* triclinic Sn₂SiGeS₄Se₄ (space group P1, triclinic): DFT (LDA) (remark: doubtful: the gap is so narrow that the bands may be inverted) harmonic mean of the directional hole effective masses 0.524 m_e
* monoclinic CdHg₄ZnS₆ (space group Cm, monoclinic): SCAN+rVV10 (remark: doubtful: the gap is so narrow that the bands may be inverted) harmonic mean of the directional hole effective masses 0.107 m_e
* Sr2MgSb2 (space group Cmc21): DFT-PBEsol harmonic mean of the directional hole effective masses 0.400 m_e, Voigt–Reuss–Hill shear modulus 19.66 GPa, Hill-averaged Young's modulus 49.26 GPa, Poisson's ratio (Voigt–Reuss–Hill average) 0.253, polycrystalline P-wave velocity 3.651 km s⁻¹
* monoclinic Mg₂AlIn₃Te₈ (space group C2, monoclinic): DFT-PBEsol harmonic mean of the directional hole effective masses 0.328 m_e, E_mix (ref. MgAl₂Te₄ and MgIn₂Te₄, both Ama2) 0.679 meV atom⁻¹